Computed values

crystal  system  theory  remark  bond dissociation energy (BDE) at 0 K [eV]
the gas-phase dissociation C2H3 → CH2C + H  parent molecule: vinyl radical  PBE0-D3(BJ)//ωB97X-D3(BJ)  not checked against measurements  3.54
the gas-phase dissociation ZnMe(OEt) → Zn(OEt) + CH3  -  r2SCAN-D4//ωB97X-D3(BJ)  not checked against measurements  3.00
gas-phase dissociation GeCl3(OEt) → GeCl3 + OEt  -  B2GP-PLYP-D3(BJ)//ωB97X-D3(BJ)  not checked against measurements; a structure keeps a stray imaginary mode  3.73
reaction NbO(NH2)(g) → NbO(g) + NH2(g)  -  PBE0-D3(BJ)//ωB97X-D3(BJ)  not checked against measurements  3.51
gas-phase bond fission of SiHF2Br yielding SiHFBr + F  -  B2GP-PLYP-D3(BJ)//ωB97X-D3(BJ)  not checked against measurements  6.70
gas-phase dissociation TiCp2Me → TiCp2 + CH3  -  ωB97M-V//ωB97X-D3(BJ)  not checked against measurements  2.08
gas-phase bond fission of Nb(O)H yielding NbH + O  -  ωB97M-V//ωB97X-D3(BJ)  not checked against measurements  7.49
the gas-phase dissociation Ir(chd) → Ir + chd  chd: 1,3-cyclohexadiene  ωB97M-V//ωB97X-D3(BJ)  not checked against measurements; unsure, as CCSD(T) disagrees; includes a large, rough spin-orbit shift  2.08
gas-phase dissociation SiF(NMe2)3 → SiF(NMe2)2 + NMe2  -  PBE0-D3(BJ)//ωB97X-D3(BJ)  not checked against measurements  4.11
gas-phase dissociation AlH3(NCMe) → AlH2(NCMe) + H  NCMe: acetonitrile  CCSD(T)//ωB97X-D3(BJ)  not checked against measurements  3.48
the gas-phase dissociation RhI → Rh + I  -  ωB97M-V//ωB97X-D3(BJ)  not checked against measurements; includes a large, rough spin-orbit shift; a ground state's spin is unsure; an atom's spin-orbit lowering may be too small  2.74
gas-phase dissociation guan → (CH3)2NCNCH(CH3)2 + NiPr  parent molecule: the neutral radical of the N,N'-diisopropyl-2-dimethylamidoguanidinato ligand  B2GP-PLYP-D3(BJ)//ωB97X-D3(BJ)  not checked against measurements  3.12
gas-phase bond fission of SiH3(OAc) yielding SiH2(OAc) + H  -  r2SCAN-D4//ωB97X-D3(BJ)  not checked against measurements  3.77
gas-phase dissociation Si(iPr)3 → Si(iPr)2 + iPr  -  PBE0-D3(BJ)//ωB97X-D3(BJ)  not checked against measurements  2.40
gas-phase bond fission of NHBr2 yielding NHBr + Br  -  B2GP-PLYP-D3(BJ)//ωB97X-D3(BJ)  not checked against measurements  1.60
the gas-phase dissociation MnI(CO)5 → Mn(CO)5 + I  -  PBE0-D3(BJ)//ωB97X-D3(BJ)  not checked against measurements  2.24
gas-phase dissociation Si(NMe2)2(NEtMe) → Si(NMe2)2 + NEtMe  -  PBE0-D3(BJ)//ωB97X-D3(BJ)  not checked against measurements  2.01
gas-phase dissociation InMeI2 → InMeI + I  -  CCSD(T)//ωB97X-D3(BJ)  not checked against measurements  2.80
gas-phase bond fission of PFCl yielding PF + Cl  -  PBE0-D3(BJ)//ωB97X-D3(BJ)  not checked against measurements  3.56
reaction Ru(C4H6)(CO)(g) → Ru(C4H6)(g) + CO(g)  ligand: butadiene  r2SCAN-D4//ωB97X-D3(BJ)  not checked against measurements  2.66
gas-phase dissociation InMe(OH)2 → In(OH)2 + CH3  -  ωB97M-V//ωB97X-D3(BJ)  not checked against measurements  2.69
gas-phase dissociation Nb(NtBu)F3 → Nb(NtBu)F2 + F  -  B2GP-PLYP-D3(BJ)//ωB97X-D3(BJ)  not checked against measurements  6.21
gas-phase bond fission of AsHF yielding AsH + F  -  B2GP-PLYP-D3(BJ)//ωB97X-D3(BJ)  not checked against measurements  4.19
gas-phase bond fission of RuHF yielding RuF + H  -  B2GP-PLYP-D3(BJ)//ωB97X-D3(BJ)  not checked against measurements; a ground state's spin is unsure  2.63